DFT results

With r2SCAN+rVV10 on rescaled rev-vdW-DF2 geometries, we obtain for N absorbed interstitially below the ferromagnetic Ni(111) surface (least tightly bound of 2 adsorbed N per cell (4.2 per nm²), incorporated at its most favorable site up to 2.15 Å into the slab, with the others kept on the surface) (remark: the same calculation in rev-vdW-DF2 missed its lab check on pure metals) an energy relative to N on the surface of 0.68 eV.

Calculations on one impact of a neutral 25 eV Ar atom on single layer of WSe$_{2}$ (0° incidence, aimed 0.1 Å from the midpoint of the widest opening between the uppermost atoms, line of flight 1.81 Å from a top-layer Se atom and 1.94 Å from a second top-layer Se atom, T$_{slab}$ = 0 K) with r2SCAN molecular dynamics (remark: not checked against measurements; one trajectory, not a mean) yield a number of the slab's bonds left broken of 0.00.

Calculations on a Ga atom (neighbours O at 1.89, 1.94, 1.99 and 2.00 Å; H at 1.66 Å; nearest metal Zn at 3.14 Å; 1.66 Å from the defect) at an O vacancy with one H 2.2 Å away (charge -1; as H on metal; the missing O was bonded to 2 Ga and 1 Zn; the metals nearest to the vacant site are Ga at 1.6 Å, Zn at 1.7 Å, Ga at 2.7 Å, Zn at 3.1 Å and Zn at 3.2 Å) in amorphous mixed oxide of indium, gallium and zinc in the atomic proportions 1:1:2 with r2SCAN ΔSCF (remark: not checked against measurements; a learned potential made the glass; metals trap two of the electrons, and in HSE06 such forms are almost never as stable as charge +1; includes a lasting rearrangement of the glass; without the cell's charged background, about 0.2 eV higher per unit of positive charge) yield a core-level Ga 2p binding-energy shift (relative to its element's mean in the defect-free film) of -0.16 eV.

With harmonic transition-state theory on rev-vdW-DF2, we obtain for conversion of adsorbed Mo((CH$_{3}$)$_{3}$CN)2(N(CH$_{3}$)$_{2}$)2 into Mo(CH$_{3}$C(CH$_{2}$)(CH$_{3}$)N)((CH$_{3}$)$_{3}$CN)(N(CH$_{3}$)$_{2}$)2 and an H atom, both adsorbed, on molybdenum (321) precovered by 16.2 B atoms per square nanometre (slab area 1.67 × 10⁻¹⁴ cm² per cell) (remark: this method missed its lab check on clean surfaces' barriers; an adsorbed state may be short-lived; the barrier may be far too high, as the path may not begin at the reactant's lowest pose; may be too fast, as any rise to the separated fragments isn't counted) a log10 of the forward rate constant in s⁻¹ (200 °C) of 1.0, a log10 of the forward rate constant in s⁻¹ (300 °C) of 3.1 and a log10 of the forward rate constant in s⁻¹ (400 °C) of 4.6.

Calculations on Ta on the Si site at the (131) twin boundary in C54 TiSi$_{2}$ (substituting on the most compressed Si site, one solute atom per 0.73 nm², with a the shortest axis and c the longest) with r2SCAN (remark: not checked against measurements) yield a segregation energy from a substitutional site in bulk TiSi2 (negative if bound) of -0.32 eV.

Calculations on an ordered alloy formed by replacing 1 out of every 8 Ga atoms with Sc in gallium(III) nitride (GaN) (P6$_{3}$mc) (wurtzite-type, uncharged Ga$_{7}$ScN$_{8}$ cell in space group P3m1, [0001] tensile loading with all other stresses relaxed to zero) with PBEsol yield a true tensile stress (at 13.8% tensile strain) of 29.6 GPa, a true tensile stress (at 15% tensile strain) of 29.1 GPa, a true tensile stress (at 15.6% tensile strain) of 28.3 GPa, a true tensile stress (at 16.2% tensile strain) of 22.5 GPa and a true tensile stress (at 17.5% tensile strain) of 22.7 GPa.

Calculations on an isolated Au adatom on a 1T-HfS$_{2}$ monolayer with HSE06//r2SCAN+rVV10 (remark: the same calculation in r2SCAN+rVV10 missed its lab check on barriers; the program warned about an electronic state; may depend on the cell and k-mesh) yield a hopping diffusion barrier in the easiest direction of 0.035 eV.

With optB88-vdW//rev-vdW-DF2, we obtain for cyclo[C(CH2)CHCHCHCH] adsorbed on Ir(100) (remark: the same calculation in rev-vdW-DF2 missed its lab check) an adsorption energy (negative if bound) of -4.14 eV and a formation energy (against CH4(g) and H2(g)) of 3.63 eV.